Task: estimate the harmonic transition-state theory on optB88-vdW//rev-vdW-DF2 result for the reaction Ru(Me-amd)2* → Ru(CH3NC(CH3)NCH2)(Me-amd)* + H* on Ru(10-11) (Me-amd: N,N'-dimethylacetamidinate) (remark: the same calculation in rev-vdW-DF2 missed its lab check on barriers).
Answer: log10 of the forward rate constant in s⁻¹ (200 °C) 6.5, log10 of the forward rate constant in s⁻¹ (300 °C) 7.6, log10 of the forward rate constant in s⁻¹ (400 °C) 8.5 and log10 of the backward rate constant in s⁻¹ (300 °C, per site at unit coverages) 4.3

Task: estimate the RPBE ΔSCF on r2SCAN+rVV10 geometries result for a Cl atom (bonded to Al and 2 Ru of the surface) of reacted ClF3 (split into Cl (on Al and Ru), F (on Al and Ru) and 2 × F (on Al)) on bare (110) face of RuAl (adsorbed at an areal density of 1.00/nm²) (remark: not checked against measurements; other products may be lower).
Answer: core-level Cl 2p3/2 binding-energy shift (relative to Cl bonded to 3 F in gaseous ClF3, after adding the adsorbate-free surface's work function) -9.06 eV

Q: What does hybrid DFT (HSE06) give for substitutional Be on the In site in indium gallium zinc oxide (R3m)?
A: The distance from the Be atom to its nearest neighbour, O (charge -1) is 1.65 Å and the displacement of the Be atom from the lattice site (charge -1) is 0.80 Å.

Task: estimate the transition-state theory on rev-vdW-DF2//r2SCAN+rVV10 result for trichloro(cyclopentadienyl)hafnium adsorbed on methylated a-SiO2 representing SiOCH, with surface densities of 2.8 nm⁻² for Si-CH3 and 1.4 nm⁻² for OH (surface cell area 1.45 nm², p = 10 Pa) (remark: not checked against measurements; one patch of a glass that a learned potential made; the slab may have a lower form).
Answer: log10 of the equilibrium fractional coverage by the intact molecule, ignoring reactions (250 °C) -9.7

Task: estimate the DFT (r2SCAN) result for substitutional Si on the O site in alpha-alumina (R-3c) (+4 charge state, Si relaxes to an interstitial-like position next to the vacated site).
Answer: distance from Si to O (the 2 nearest O among the neighbors of Si and of its starting site) 1.63 Å, stretching force constant between Si and O (the 2 nearest O among the neighbors of Si and of its starting site) 25.8 eV/Å², distance from Si to Al (the 2 nearest Al among the neighbors of Si and of its starting site) 2.74 Å, stretching force constant between Si and Al (the 2 nearest Al among the neighbors of Si and of its starting site) 3.2 eV/Å², distance from Si to Al (the 3rd to 4th nearest Al among the neighbors of Si and of its starting site) 2.90 Å and stretching force constant between Si and Al (the 3rd to 4th nearest Al among the neighbors of Si and of its starting site) 3.8 eV/Å²

Q: What does rev-vdW-DF2//r2SCAN+rVV10 give for the reaction SiHCl3 → SiHCl2* + Cl* (opening one of the surface's Si-Si bonds) on Cl-terminated Si(100)-(2×1), one Cl per surface dimer atom (surface cell area 1.18 nm²) (remark: not checked against measurements)?
A: The reaction energy (from the separated reactants to the adsorbed products) is 1.68 eV.

Q: What does transition-state theory on r2SCAN+rVV10 give for the reaction C3H9Si* + H2 → C3H10Si + H* at a full inhibitor layer of (dimethylamino)trimethylsilane (bound by SiMe3(NMe2) + H* → SiC3H9* + C2H7N; 2.0 per nm²) on β-Si3N4(0001) slab carrying 6.0 OH and 6.0 NH surface groups per nm² (surface cell area 1.50 nm², p = 10 Pa) (remark: this method missed its lab check on layers' densities and losses; the slab has a lower form)?
A: The Arrhenius activation energy of the reaction from the adsorbed state (250 °C) is 2.60 eV, the log10 of the prefactor of the reaction from the adsorbed state in s⁻¹ (250 °C) is 9.4, the log10 of the rate constant of the reaction from the adsorbed state in s⁻¹ (250 °C) is -15.6, the log10 of the reverse rate constant in s⁻¹ (250 °C) is -2.5, the Arrhenius activation energy of desorption of the gaseous product (250 °C) is 0.33 eV and the log10 of the prefactor of desorption of the gaseous product in s⁻¹ (250 °C) is 15.8.

Task: estimate the DFT (r2SCAN) result for Ni diffusing interstitially in CuAu-I ordered InGaAs2 (P-4m2) (an ordered alloy, path: the lowest for long-range travel, charge 0) (remark: a rival form or path lies close; not checked against measurements).
Answer: migration barrier at a hydrostatic volume change of -1.5% 0.529 eV, migration barrier at a hydrostatic volume change of +1.5% 0.539 eV, migration barrier at -2% biaxial strain in the (001) plane 0.497 eV, migration barrier at +2% biaxial strain in the (001) plane 0.507 eV, migration barrier at -1% strain under uniaxial stress along [100] of the tetragonal cell in the most favourable orientation 0.548 eV and migration barrier at +1% strain under uniaxial stress along [100] of the tetragonal cell in the most favourable orientation 0.553 eV

Task: estimate the r2SCAN-D4//ωB97X-D3(BJ) result for the gas-phase dissociation 1,4-C6H4F2 → C6H3F2 (SMILES Fc1[c]cc(F)cc1) + H (parent molecule: 1,4-difluorobenzene) (remark: not checked against measurements).
Answer: bond dissociation energy at 0 K 4.69 eV

Task: estimate the r2SCAN on r2SCAN+rVV10 geometries result for intact adsorbed EtCOOH on hydroxylated monoclinic HfO2 (-111) facet with 2.3 terminal OH and 2.3 μ-OH groups per nm² (adsorbed at an areal density of 0.76/nm²) (remark: at best metastable, as a reacted form is lower).
Answer: shift of the vacuum level by the adsorbate (relative to the adsorbate-free surface) -0.40 eV

Q: What does rev-vdW-DF2//r2SCAN+rVV10 give for Si2Cl6(ads) on bare monoclinic-phase ZrO2(-111) (molecular adsorption, coverage 0.75 nm⁻²) (remark: not checked against measurements; at best metastable, as a reacted form is lower in r2SCAN+rVV10)?
A: The adsorption energy (negative if bound) is -1.68 eV.

Q: What does hybrid DFT (HSE06) give for substitutional N on the O site in β-gallium oxide (charge +2, spin 1/2, on the O site with 3 Ga at a mean 1.91 Å, about C1 symmetry, nucleus: O with 3 Ga at 1.82 to 1.94 Å, 2.84 Å from the atom with the most spin)?
A: The isotropic ¹⁷O hyperfine coupling a is -6.20 MHz, the axial ¹⁷O hyperfine coupling b (A∥ = a + 2b) is -3.38 MHz, the quadrupole coupling eQVzz/h of ¹⁷O is 6.64 MHz, the field-gradient asymmetry η is 0.06, the net spin on the atom (in its Voronoi cell) is 0.018 electrons and the net s spin on the atom (in its PAW sphere) is 0.001 electrons.

Task: estimate the rev-vdW-DF2 result for SiH3SiH2 adsorbed on Mo(110) precovered with 6.2 Br per nm² (1.12 nm² cell) (remark: an adsorbed state may be short-lived).
Answer: shortest bond from adsorbate Si to surface Mo 2.49 Å, shortest bond from adsorbate H to surface Mo 1.81 Å, longest Si-H bond length within the adsorbate 1.72 Å and Si-Si bond length within the adsorbate 2.66 Å

Task: estimate the transition-state theory on optB88-vdW//r2SCAN+rVV10 result for the reaction OH* + BuSH → SBu* + H2O (BuSH = butanethiol) on amorphous Si2N2O substrate exposing 1.7 NH2, 3.4 OH and 3.4 NH sites per square nanometer (surface cell area 1.18 nm², p = 10 Pa) (remark: r2SCAN+rVV10 missed its lab check on sticking probabilities; its edge-sharing tetrahedra may be unusually reactive; one patch of a glass that a learned potential made; the slab has a lower form; with estimated vibrations).
Answer: log10 of the net rate per site in s⁻¹, ignoring competing reactions (150 °C) -11.3, log10 of the net rate per site in s⁻¹, ignoring competing reactions (250 °C) -9.4, log10 of the net rate per site in s⁻¹, ignoring competing reactions (350 °C) -8.1 and log10 of the net rate per site in s⁻¹, ignoring competing reactions (450 °C) -7.2

Task: estimate the DFT (r2SCAN) result for an In atom (bonded to 5 O; 3.98 Å from the defect) at interstitial H (charge +1; as a hydroxyl; nearest metals Zn at 2.4 Å, In at 2.7 Å, Ga at 2.8 Å, In at 2.8 Å and Zn at 3.0 Å) in amorphous multicomponent oxide with In, Ga and Zn cations in a mole ratio of 5:1:3 (remark: such values missed their lab check, which had only other elements; a learned potential made the glass).
Answer: quadrupole coupling C_Q of ¹¹⁵In 276 MHz and field-gradient asymmetry η 0.63

Task: estimate the transition-state theory on RPBE//r2SCAN+rVV10 result for the etch step (*C)3SiH + NF2(g) → (*C)3Si• + NHF2(g) (NF2• taking H) on 4H-SiC(0001) surface with each topmost Si atom terminated by one H atom (cell area 0.98 nm²) (remark: r2SCAN+rVV10 missed its lab check on barriers; on the hexagonally stacked one of this polytype's two terraces; semilocal DFT tends to lower or remove radicals' barriers; the products lie above the transition state).
Answer: log10 of the rate of crossing the barrier in s⁻¹ (from the gas at 1 Torr, per free site, 25 °C) -11.1, log10 of the rate of crossing the barrier in s⁻¹ (from the gas at 1 Torr, per free site, 250 °C) -5.2 and log10 of the rate of crossing the barrier in s⁻¹ (from the gas at 1 Torr, per free site, 600 °C) -1.9

Q: What does r2SCAN+rVV10 give for a C atom (bonded to N and 2 C; C-N 1.36 Å, C-C 1.39 to 1.41 Å) of intact adsorbed benzotriazole on pristine Cu(111) (adsorbed at an areal density of 1.14/nm²)?
A: The height above the adsorbate-free surface's top heavy atom is 3.4 Å.

Task: estimate the r2SCAN+rVV10 result for Zn lattice-matched in-plane to an V(110) substrate (3 ML film) (remark: the slab's magnetism may be an artefact).
Answer: work function 4.51 eV, shortest distance from the first layer to substrate V 2.63 Å, Bader charge per atom of the first layer -0.24 e and magnitude of the top layer's Hirshfeld spin moment per atom 0.00 μB

Task: estimate the CCSD(T) with measured sublimation enthalpies and rev-vdW-DF2's formation energy of the solid result for the reaction 5/2 [Al(CH3)2Cl]2(g) + 1/2 [RhCl3]2(g) + 3 H2(g) → RhAl(s) + 4 Al(CH3)Cl2(g) + 6 CH4(g).
Answer: reaction enthalpy at 298 K -7.82 eV

Task: estimate the r2SCAN+rVV10 result for anatase TiO2 with 2 La for Ti and 2 interstitial H in 8 formula units (lowest arrangement found, stress-free) (remark: this method missed its lab check; the rutile cell is probably only metastable; the rutile cell is partly reconstructed; the anatase cell is partly reconstructed; these methods wrongly put other TiO2 phases below rutile).
Answer: energy relative to the rutile phase -152.6 meV per formula unit